Calculated properties

[HSE06 hybrid DFT] fluorine substituting for oxygen in amorphous InGaZnO4, site-averaged (n = 5), defect anion environment 1 In + 1 Ga, EF at the conduction band minimum, reference states ½F2 and ½O2 (remark: a learned potential made the glass; not checked against measurements; some sites trap no further electrons; some of its traps are shallow in r2SCAN, and may ionise in a larger cell): defect formation energy, q = -1 = 0.45 eV
[r2SCAN meta-GGA] near-interface O vacancy in SiO2/4H-SiC(11-20), 4.7 Å into the amorphous SiO2 from interface 2, at a site bonded to 2 Si, Fermi level at the VBM of 4H-SiC, against O2 molecules (remark: one site in one model; not converged with the cell's size; not checked against measurements): formation energy (q = +2) = 4.77 eV
[RPBE//rev-vdW-DF2] cyclo[CH2CH2CH2CH2CH] adsorbed on Si-terminated C49-TiSi2(021) (axes a < c < b) (remark: the same calculation in rev-vdW-DF2 missed its lab check): formation energy referenced to gas-phase CH4 and H2 = 4.56 eV
[r2SCAN+rVV10//rev-vdW-DF2] cyclo[C(CH2CH3)CH2CHCHCHCH](ads) on Mo(321) (remark: the same calculation in rev-vdW-DF2 missed its lab check): formation energy referenced to gas-phase CH4 and H2 = 5.51 eV
[r2SCAN+rVV10//rev-vdW-DF2] SiHOC(CF3)(CHC(CF3)(O)) on Ir(111) (remark: the same calculation in rev-vdW-DF2 missed its lab check): E_f vs. H2O(g), CH4(g), SiH4(g), HF(g) and H2(g) = 6.21 eV
[HSE06 hybrid DFT] N on O's site in amorphous In-Ga-Zn oxide (In:Ga:Zn = 4:1:1), at an O site originally bonded to In at 2.07 Å, In at 2.10 Å, In at 2.23 Å, Fermi level at the conduction band minimum, against ½N2 and ½O2 (remark: a learned potential made the glass; not checked against measurements, and a related check on crystals missed; one site in one model): defect formation energy, q = +1 = 4.50 eV, defect formation energy, q = -1 = 4.39 eV
[RPBE//rev-vdW-DF2] SiH3 adsorbed on Si-terminated tetragonal MoSi2(112) precovered with 4.0 N(CH3)2 per nm², surface cell area 1.24 nm² (remark: the same calculation in rev-vdW-DF2 missed its lab check on clean surfaces; an adsorbed state may be short-lived): formation energy referenced to gas-phase SiH4 and H2 = 0.51 eV, change in adsorption energy relative to the clean surface (positive = weaker binding) = 1.02 eV
[RPBE//rev-vdW-DF2] CCHCHCHC(C)CHC adsorbed on Ru(10-11) (remark: the same calculation in rev-vdW-DF2 missed its lab check): formation energy referenced to gas-phase CH4 and H2 = 9.57 eV
[r2SCAN meta-GGA] O interstitial in amorphous In-Ga-Zn-O (In:Ga:Zn = 3:1:2), at a site where it rests at charge 0 as a peroxide ion, with O bonded to Zn at 2.02 Å, and O bonded to Zn at 1.93 Å, Ga at 1.98 Å, In at 2.39 Å, Fermi level at the conduction band minimum, against ½O2 (remark: a learned potential made the glass; not checked against measurements, and a related check on crystals missed; one site in one model): defect formation energy, q = 0 = 1.19 eV, defect formation energy, q = -2 = -0.14 eV
[optB88-vdW//rev-vdW-DF2] CH2C(C)CH2 adsorbate on the mixed molybdenum/nitrogen termination of beta-Mo2N(001) (remark: the same calculation in rev-vdW-DF2 missed its lab check): formation energy referenced to gas-phase CH4 and H2 = 2.65 eV
[HSE06 hybrid DFT] self-trapped holes (a peroxide at charge +2) in amorphous In-Ga-Zn oxide (In:Ga:Zn = 10:1:1), on atoms within a few Å of an O site at the top of the valence band, originally bonded to Ga at 1.89 Å, In at 2.10 Å, In at 2.25 Å, In at 2.38 Å, Fermi level at the conduction band minimum, against the perfect film (remark: a learned potential made the glass; not checked against measurements, and a related check on crystals missed; one site in one model; includes a lasting rearrangement of the glass): defect formation energy, q = +2 = 2.37 eV
[HSE06 hybrid DFT] O interstitial in amorphous In-Ga-O (In:Ga = 2:1), mean over 3 sites with 2 In + 1 Ga around the defect's anion, Fermi level at the conduction band minimum, against ½O2 (remark: a learned potential made the glass; not checked against measurements, and a related check on crystals missed): defect formation energy, q = -2 = -0.73 eV